Computed values

## W2Mo2S3Se5 [P3m1], +0.75% biaxial strain in the (0001) plane
PET-OMat-S+D3(BJ) (machine-learned potential) results
energy relative to the unstrained cell: 1.580 meV/atom
mean in-plane stress, positive in tension: 1.757 GPa

## SnSb<sub>2</sub>S<sub>2</sub>Te<sub>2</sub> [R3m], -1.2% equibiaxial strain in (0001)
rev-vdW-DF2 results
energy relative to the unstrained cell: 2.017 meV/atom
mean in-plane stress, positive in tension: -0.948 GPa